DFT results

## β-PbO2 (space group #136)
HSE12s results
calculated minimum vertical band gap: 1.022 eV

## HfZr3Se6Te2 (space group #156), biaxial ε_∥ = +0.75%, (0001) plane
r2SCAN+D3(BJ) results
out-of-plane strain normal to (0001): -0.385 %

## MgPt2In (space group P4/mmm)
PET-MAD-S 1.6 (machine-learned potential) results
E_f: -0.71 eV per atom

## Ag3Tl2BiO6 (space group C2/m)
HSE06 results
a-axis lattice constant: 6.074 Å
length of lattice vector b: 10.51 Å
c-axis length: 6.669 Å
density: 8.488 g/cm³
mean nearest-neighbour distance: 2.133 Å
β angle of the conventional unit cell: 107.6 °

## MgGeS2 (space group #166)
PET-OMat-S (machine-learned potential) results
isotropic shear modulus μ (Hill approximation): 42.96 GPa
Young's modulus E in the Hill approximation: 106.0 GPa
elastic stiffness c11: 120.2 GPa
elastic stiffness c12: 35.62 GPa
elastic stiffness c13: 42.62 GPa
elastic stiffness c33: 116.0 GPa

## Be5Pd (space group #216)
r²SCAN results
DOS near E_F (about ±0.2 eV): 0.141 states/eV per atom
direction-averaged ω_p: 3.247 eV
directionally averaged resistivity–mean free path product: 24.61 10⁻¹⁶ Ω m²

## BiGaSe3 (space group #160)
r2SCANh results
calculated minimum vertical band gap: 1.236 eV

## CdSbAs (space group #156)
PET-OMAD-S (machine-learned potential) results
B_0: 41 GPa

## Ga2AlAs3 (space group #21)
HSE06 results
calculated minimum vertical band gap: 1.782 eV

## NbRu2Zn (space group Fm-3m), at 10 GPa
PBEsol results
remark: without LO-TO splitting
top zone-centre optical mode: 226 1/cm

## Cs3KAu2P2 (space group #6)
r2SCAN+D3(BJ)-ATM results
E_f: -0.58 eV per atom

## Mg3BN3 (space group #123)
HISS results
calculated minimum vertical band gap: 2.302 eV